r2SCAN with semicore states predicts that an O atom (bonded to 3 In and 1 Ga at 1.90 to 2.32 Å) in amorphous In-Ga oxide (In:Ga = 1:1) (defect-free, quenched sample 8) (remark: such values missed their lab check; a learned potential made the glass) has a C_Q(¹⁷O) of -2.85 MHz.
r2SCAN + T-matrix and Boltzmann transport predicts that a substitutional nickel impurity (NiSi) in Si (defect charge -1, spin moment 1 μB, 1×10²⁰ defects per cm³, phonon-electron scattering not included) (remark: this method missed its lab check on dopants that give free carriers; leaves out scattering by the defect's spin or reorientation; rough, as its electronic state depends on the k-points; sensitive to a small gap between the defect's levels) has a mean defect-induced phonon scattering rate at 1 THz of 3.0 ns⁻¹, a mean defect-induced phonon scattering rate at 1.5 THz of 33 ns⁻¹, a mean defect-induced phonon scattering rate at 2 THz of 450 ns⁻¹, a mean defect-induced phonon scattering rate at 3 THz of 210 ns⁻¹, a mean defect-induced phonon scattering rate at 4 THz of 160 ns⁻¹ and a mean defect-induced phonon scattering rate at 6 THz of 120 ns⁻¹.
r2SCAN on HSE06 geometries predicts that the titanium-silicon pair (TiSi–SiN) in beta-Si3N4 (charge +2, spin 3/2, on the N site with 3 Si at a mean 1.74 Å, about Cs symmetry, nucleus: Si with 4 N at 1.73 to 1.74 Å, 4.85 Å from the atom with the most spin, mean of 2 alike) (remark: the ground state is unsure) has a net unpaired spin inside the atomic Voronoi polyhedron of 0.008 electrons.
r2SCAN ΔSCF on HSE06 geometries gives a Si atom (bonded to 1 O at 1.76 Å and 3 C at 1.81 Å; 0.0 Å from the defect's centre; 0.6 Å into the 4H-SiC from the interface) at a Si dangling bond (backed by three C) (charge +1; 0.6 Å into the 4H-SiC from the interface) in a stack of SiO2 on (1-100)-oriented SiC (4H polytype) (remark: atoms' shifts narrowly missed their lab check; one small model of the interface; the frozen core made Si's shifts 12% too large in test molecules) a Si 2p core-level shift relative to the mean binding energy inside defect-free 4H-SiC of 1.65 eV.